Computed values

PET-OMat-S (machine-learned potential) run on YOsGe3 in I4mm finished: formation energy = -0.4 eV per atom
DFT-r2SCAN run on trigonal MgBeZn2O4 in P3m1 finished: mean electron effective mass = 0.34 electron masses
DFT-r2SCAN run on rhombohedral NaTlI2 in R3m finished: lowest optical phonon at the zone centre (negative if imaginary) = 42.76 cm⁻¹, mean electronic relative permittivity = 4.089, long-wavelength refractive index (mean over directions) = 2.022, birefringence (extraordinary less ordinary index) = 0.093
DFT (LDA) run on monoclinic BaCu2Al in C2/m (remark: doubtful: the k-mesh, or the interpolation on it, may be too coarse) finished: density of states within about 0.4 eV of the Fermi level = 0.623 states/eV per atom
DFT (LDA) run on rock-salt gallium(III) nitride in Fm-3m, (110)-plane biaxial strain: +4.5%, cell clamped out of plane finished: energy relative to the unstrained cell = 63.36 meV/atom, mean in-plane stress, positive in tension = 21.62 GPa
rigid-ion Morse (force field) run on magnesium aluminum oxide spinel, uniaxial strain ∥ [110]: +2% finished: energy relative to the unstrained cell = 2.448 meV/atom, uniaxial stress, positive in tension = 4.106 GPa
PET-OMAD-S (machine-learned potential) run on InGa5As6 in P31m finished: shear modulus (Hill average) = 34.88 GPa, Young's modulus (Hill average) = 88.12 GPa, elastic constant C11 = 111.1 GPa, elastic constant C12 = 45.14 GPa, elastic constant C13 = 28.47 GPa, elastic constant C33 = 131.8 GPa
HISS run on tetragonal Pb2CaSbBr2Cl in P4/mmm finished: bulk modulus = 34 GPa